{"formula": "MgGa2H2F6", "sg": "No. 164", "xc": "r2SCAN+rVV10 shifted to the HSE06 gap", "direct optical absorption onset E_onset at 1 μm⁻¹ [eV]": 7.81, "theoretical absorption onset energy minus bandgap [eV]": 0.18, "direct optical absorption onset E_onset at 10 μm⁻¹ [eV]": 8.46, "α_direct at λ = 589 nm [per μm]": 0.00, "ideal solar cell efficiency for a 0.5 μm thick absorber with direct absorption only [%]": 0.0}
{"formula": "NaMg2NpO6", "sg": "No. 146", "xc": "r2SCAN shifted to the HSE06 gap", "direct optical absorption onset E_onset at 1 μm⁻¹ [eV]": 3.14, "theoretical absorption onset energy minus bandgap [eV]": 0.02, "direct optical absorption onset E_onset at 10 μm⁻¹ [eV]": 4.16, "α_direct at λ = 589 nm [per μm]": 0.00, "ideal solar cell efficiency for a 0.5 μm thick absorber with direct absorption only [%]": 2.9}
{"formula": "CH6MnN10", "sg": "P21/c", "xc": "r2SCAN+rVV10 shifted to the HSE06 gap", "direct optical absorption onset E_onset at 1 μm⁻¹ [eV]": 4.15, "theoretical absorption onset energy minus bandgap [eV]": 0.10, "direct optical absorption onset E_onset at 10 μm⁻¹ [eV]": 4.29, "α_direct at λ = 589 nm [per μm]": 0.00, "ideal solar cell efficiency for a 0.5 μm thick absorber with direct absorption only [%]": 0.0}
{"formula": "alpha-CsB5O8", "xc": "r2SCAN shifted to the HSE06 gap", "direct optical absorption onset E_onset at 1 μm⁻¹ [eV]": 8.32, "theoretical absorption onset energy minus bandgap [eV]": 0.51, "direct optical absorption onset E_onset at 10 μm⁻¹ [eV]": 8.46, "α_direct at λ = 589 nm [per μm]": 0.00, "ideal solar cell efficiency for a 0.5 μm thick absorber with direct absorption only [%]": 0.0}
{"formula": "B4C", "sg": "Cm", "xc": "r2SCAN shifted to the HSE06 gap", "direct optical absorption onset E_onset at 1 μm⁻¹ [eV]": 4.49, "theoretical absorption onset energy minus bandgap [eV]": 0.69, "direct optical absorption onset E_onset at 10 μm⁻¹ [eV]": 4.88, "α_direct at λ = 589 nm [per μm]": 0.00, "ideal solar cell efficiency for a 0.5 μm thick absorber with direct absorption only [%]": 0.0}
{"formula": "Y6CdSi2S14", "sg": "P3", "xc": "r2SCAN shifted to the HSE06 gap", "direct optical absorption onset E_onset at 1 μm⁻¹ [eV]": 3.37, "theoretical absorption onset energy minus bandgap [eV]": 0.42, "direct optical absorption onset E_onset at 10 μm⁻¹ [eV]": 3.72, "α_direct at λ = 589 nm [per μm]": 0.00, "ideal solar cell efficiency for a 0.5 μm thick absorber with direct absorption only [%]": 2.7}
{"formula": "LiCa2NpO6", "sg": "R3", "xc": "r2SCAN shifted to the HSE06 gap + spin-orbit coupling", "direct optical absorption onset E_onset at 1 μm⁻¹ [eV]": 2.86, "theoretical absorption onset energy minus bandgap [eV]": 0.01, "direct optical absorption onset E_onset at 10 μm⁻¹ [eV]": 4.29, "α_direct at λ = 589 nm [per μm]": 0.00, "ideal solar cell efficiency for a 0.5 μm thick absorber with direct absorption only [%]": 5.2}
{"formula": "SrCaNiWO6", "sg": "Pc", "xc": "r2SCAN+U shifted to the HSE06 gap", "direct optical absorption onset E_onset at 1 μm⁻¹ [eV]": 4.52, "theoretical absorption onset energy minus bandgap [eV]": 0.09, "direct optical absorption onset E_onset at 10 μm⁻¹ [eV]": 4.62, "α_direct at λ = 589 nm [per μm]": 0.00, "ideal solar cell efficiency for a 0.5 μm thick absorber with direct absorption only [%]": 0.0}
{"formula": "PbZn(SeO4)2", "sg": "No. 148", "xc": "r2SCAN shifted to the HSE06 gap", "direct optical absorption onset E_onset at 1 μm⁻¹ [eV]": 5.58, "theoretical absorption onset energy minus bandgap [eV]": 0.45, "direct optical absorption onset E_onset at 10 μm⁻¹ [eV]": 6.08, "α_direct at λ = 589 nm [per μm]": 0.00, "ideal solar cell efficiency for a 0.5 μm thick absorber with direct absorption only [%]": 0.0}
{"formula": "RbLaZnBr6", "sg": "No. 163", "xc": "r2SCAN+rVV10 shifted to the HSE06 gap", "direct optical absorption onset E_onset at 1 μm⁻¹ [eV]": 4.80, "theoretical absorption onset energy minus bandgap [eV]": 0.05, "direct optical absorption onset E_onset at 10 μm⁻¹ [eV]": 5.02, "α_direct at λ = 589 nm [per μm]": 0.00, "ideal solar cell efficiency for a 0.5 μm thick absorber with direct absorption only [%]": 0.0}
{"formula": "Li2BeCl4", "sg": "No. 62", "xc": "r2SCAN shifted to the HSE06 gap", "direct optical absorption onset E_onset at 1 μm⁻¹ [eV]": 7.93, "theoretical absorption onset energy minus bandgap [eV]": 0.10, "direct optical absorption onset E_onset at 10 μm⁻¹ [eV]": 8.39, "α_direct at λ = 589 nm [per μm]": 0.00, "ideal solar cell efficiency for a 0.5 μm thick absorber with direct absorption only [%]": 0.0}
{"formula": "K2ZnGeBr6", "sg": "R3", "xc": "r2SCAN+rVV10 shifted to the HSE06 gap", "direct optical absorption onset E_onset at 1 μm⁻¹ [eV]": 3.61, "theoretical absorption onset energy minus bandgap [eV]": 0.07, "direct optical absorption onset E_onset at 10 μm⁻¹ [eV]": 3.88, "α_direct at λ = 589 nm [per μm]": 0.00, "ideal solar cell efficiency for a 0.5 μm thick absorber with direct absorption only [%]": 0.8}
{"formula": "LiEuNiF6", "sg": "No. 163", "xc": "r2SCAN+U shifted to the HSE06 gap", "direct optical absorption onset E_onset at 1 μm⁻¹ [eV]": 3.41, "theoretical absorption onset energy minus bandgap [eV]": 0.02, "direct optical absorption onset E_onset at 10 μm⁻¹ [eV]": 3.73, "α_direct at λ = 589 nm [per μm]": 0.00, "ideal solar cell efficiency for a 0.5 μm thick absorber with direct absorption only [%]": 1.3}
{"formula": "monoclinic CsHSO4", "xc": "r2SCAN shifted to the HSE06 gap", "direct optical absorption onset E_onset at 1 μm⁻¹ [eV]": 8.71, "theoretical absorption onset energy minus bandgap [eV]": 1.37, "direct optical absorption onset E_onset at 10 μm⁻¹ [eV]": 9.30, "α_direct at λ = 589 nm [per μm]": 0.00, "ideal solar cell efficiency for a 0.5 μm thick absorber with direct absorption only [%]": 0.0}
{"formula": "NH4La(C2O4)(SO4)·H2O", "sg": "No. 14", "xc": "r2SCAN+rVV10 shifted to the HSE06 gap", "direct optical absorption onset E_onset at 1 μm⁻¹ [eV]": 5.38, "theoretical absorption onset energy minus bandgap [eV]": 0.14, "direct optical absorption onset E_onset at 10 μm⁻¹ [eV]": 6.59, "α_direct at λ = 589 nm [per μm]": 0.00, "ideal solar cell efficiency for a 0.5 μm thick absorber with direct absorption only [%]": 0.0}
{"formula": "Cs4K3NaF8", "sg": "R-3m", "xc": "r2SCAN shifted to the HSE06 gap", "direct optical absorption onset E_onset at 1 μm⁻¹ [eV]": 7.71, "theoretical absorption onset energy minus bandgap [eV]": 0.16, "direct optical absorption onset E_onset at 10 μm⁻¹ [eV]": 8.46, "α_direct at λ = 589 nm [per μm]": 0.00, "ideal solar cell efficiency for a 0.5 μm thick absorber with direct absorption only [%]": 0.0}
{"formula": "BaBiO2Cl", "sg": "No. 63", "xc": "r2SCAN shifted to the HSE06 gap", "direct optical absorption onset E_onset at 1 μm⁻¹ [eV]": 4.80, "theoretical absorption onset energy minus bandgap [eV]": 0.46, "direct optical absorption onset E_onset at 10 μm⁻¹ [eV]": 5.08, "α_direct at λ = 589 nm [per μm]": 0.00, "ideal solar cell efficiency for a 0.5 μm thick absorber with direct absorption only [%]": 0.0}
{"formula": "C10H12MnO4P", "sg": "No. 2", "xc": "r2SCAN+rVV10 shifted to the HSE06 gap", "direct optical absorption onset E_onset at 1 μm⁻¹ [eV]": 4.76, "theoretical absorption onset energy minus bandgap [eV]": 0.36, "direct optical absorption onset E_onset at 10 μm⁻¹ [eV]": 4.81, "α_direct at λ = 589 nm [per μm]": 0.00, "ideal solar cell efficiency for a 0.5 μm thick absorber with direct absorption only [%]": 0.0}
{"formula": "CsBiZnF6", "sg": "No. 163", "xc": "r2SCAN shifted to the HSE06 gap + spin-orbit coupling", "direct optical absorption onset E_onset at 1 μm⁻¹ [eV]": 5.50, "theoretical absorption onset energy minus bandgap [eV]": 0.15, "direct optical absorption onset E_onset at 10 μm⁻¹ [eV]": 5.50, "α_direct at λ = 589 nm [per μm]": 0.00, "ideal solar cell efficiency for a 0.5 μm thick absorber with direct absorption only [%]": 0.0}
{"formula": "Ba2SnS4", "sg": "No. 14", "xc": "r2SCAN+rVV10 shifted to the HSE06 gap", "direct optical absorption onset E_onset at 1 μm⁻¹ [eV]": 3.10, "theoretical absorption onset energy minus bandgap [eV]": 0.08, "direct optical absorption onset E_onset at 10 μm⁻¹ [eV]": 3.62, "α_direct at λ = 589 nm [per μm]": 0.00, "ideal solar cell efficiency for a 0.5 μm thick absorber with direct absorption only [%]": 3.5}
{"formula": "PdN2F2", "sg": "No. 12", "xc": "r2SCAN+rVV10 shifted to the HSE06 gap", "direct optical absorption onset E_onset at 1 μm⁻¹ [eV]": 3.29, "theoretical absorption onset energy minus bandgap [eV]": 0.25, "direct optical absorption onset E_onset at 10 μm⁻¹ [eV]": 3.29, "α_direct at λ = 589 nm [per μm]": 0.00, "ideal solar cell efficiency for a 0.5 μm thick absorber with direct absorption only [%]": 2.1}
{"formula": "Sr10O(PO4)6", "sg": "P3", "xc": "r2SCAN shifted to the HSE06 gap", "direct optical absorption onset E_onset at 1 μm⁻¹ [eV]": 4.43, "theoretical absorption onset energy minus bandgap [eV]": 0.18, "direct optical absorption onset E_onset at 10 μm⁻¹ [eV]": 7.83, "α_direct at λ = 589 nm [per μm]": 0.00, "ideal solar cell efficiency for a 0.5 μm thick absorber with direct absorption only [%]": 0.0}
{"formula": "BaCoTeO5", "sg": "C2/c", "xc": "r2SCAN+U shifted to the HSE06 gap", "direct optical absorption onset E_onset at 1 μm⁻¹ [eV]": 3.46, "theoretical absorption onset energy minus bandgap [eV]": 0.69, "direct optical absorption onset E_onset at 10 μm⁻¹ [eV]": 4.17, "α_direct at λ = 589 nm [per μm]": 0.00, "ideal solar cell efficiency for a 0.5 μm thick absorber with direct absorption only [%]": 1.8}
{"formula": "Cs5SbO4F2", "sg": "Amm2", "xc": "r2SCAN+rVV10 shifted to the HSE06 gap", "direct optical absorption onset E_onset at 1 μm⁻¹ [eV]": 5.17, "theoretical absorption onset energy minus bandgap [eV]": 0.49, "direct optical absorption onset E_onset at 10 μm⁻¹ [eV]": 5.58, "α_direct at λ = 589 nm [per μm]": 0.00, "ideal solar cell efficiency for a 0.5 μm thick absorber with direct absorption only [%]": 0.0}
{"formula": "Pb2(HF2)(PF6)F2", "sg": "P-1", "xc": "r2SCAN shifted to the HSE06 gap + spin-orbit coupling", "direct optical absorption onset E_onset at 1 μm⁻¹ [eV]": 6.43, "theoretical absorption onset energy minus bandgap [eV]": 0.15, "direct optical absorption onset E_onset at 10 μm⁻¹ [eV]": 6.47, "α_direct at λ = 589 nm [per μm]": 0.00, "ideal solar cell efficiency for a 0.5 μm thick absorber with direct absorption only [%]": 0.0}
{"formula": "CdUTiO6", "sg": "P-31c", "xc": "r2SCAN shifted to the HSE06 gap", "direct optical absorption onset E_onset at 1 μm⁻¹ [eV]": 3.88, "theoretical absorption onset energy minus bandgap [eV]": 0.08, "direct optical absorption onset E_onset at 10 μm⁻¹ [eV]": 4.57, "α_direct at λ = 589 nm [per μm]": 0.00, "ideal solar cell efficiency for a 0.5 μm thick absorber with direct absorption only [%]": 0.1}
{"formula": "CsNa2PuCl6", "sg": "R3", "xc": "r2SCAN+rVV10 shifted to the HSE06 gap", "direct optical absorption onset E_onset at 1 μm⁻¹ [eV]": 6.03, "theoretical absorption onset energy minus bandgap [eV]": 2.32, "direct optical absorption onset E_onset at 10 μm⁻¹ [eV]": 6.26, "α_direct at λ = 589 nm [per μm]": 0.00, "ideal solar cell efficiency for a 0.5 μm thick absorber with direct absorption only [%]": 0.1}
{"formula": "Bi2Ti3(PO4)6", "sg": "No. 146", "xc": "r2SCAN shifted to the HSE06 gap", "direct optical absorption onset E_onset at 1 μm⁻¹ [eV]": 4.12, "theoretical absorption onset energy minus bandgap [eV]": 0.02, "direct optical absorption onset E_onset at 10 μm⁻¹ [eV]": 4.45, "α_direct at λ = 589 nm [per μm]": 0.00, "ideal solar cell efficiency for a 0.5 μm thick absorber with direct absorption only [%]": 0.0}
{"formula": "C10H10Cl4CuN2S", "sg": "P-1", "xc": "r2SCAN+rVV10 shifted to the HSE06 gap", "direct optical absorption onset E_onset at 1 μm⁻¹ [eV]": 2.98, "theoretical absorption onset energy minus bandgap [eV]": 0.03, "direct optical absorption onset E_onset at 10 μm⁻¹ [eV]": 4.51, "α_direct at λ = 589 nm [per μm]": 0.00, "ideal solar cell efficiency for a 0.5 μm thick absorber with direct absorption only [%]": 2.6}
{"formula": "RbBa2Ni2F11", "sg": "I4/mmm", "xc": "r2SCAN+U shifted to the HSE06 gap", "direct optical absorption onset E_onset at 1 μm⁻¹ [eV]": 3.35, "theoretical absorption onset energy minus bandgap [eV]": 0.12, "direct optical absorption onset E_onset at 10 μm⁻¹ [eV]": 4.95, "α_direct at λ = 589 nm [per μm]": 0.00, "ideal solar cell efficiency for a 0.5 μm thick absorber with direct absorption only [%]": 1.5}
{"formula": "Rb3H2(BH4)", "sg": "No. 36", "xc": "r2SCAN shifted to the HSE06 gap", "direct optical absorption onset E_onset at 1 μm⁻¹ [eV]": 4.61, "theoretical absorption onset energy minus bandgap [eV]": 0.09, "direct optical absorption onset E_onset at 10 μm⁻¹ [eV]": 4.74, "α_direct at λ = 589 nm [per μm]": 0.00, "ideal solar cell efficiency for a 0.5 μm thick absorber with direct absorption only [%]": 0.0}
{"formula": "K2(BF4)F2", "sg": "Cm", "xc": "r2SCAN shifted to the HSE06 gap", "direct optical absorption onset E_onset at 1 μm⁻¹ [eV]": 4.90, "theoretical absorption onset energy minus bandgap [eV]": 0.23, "direct optical absorption onset E_onset at 10 μm⁻¹ [eV]": 4.94, "α_direct at λ = 589 nm [per μm]": 0.00, "ideal solar cell efficiency for a 0.5 μm thick absorber with direct absorption only [%]": 0.0}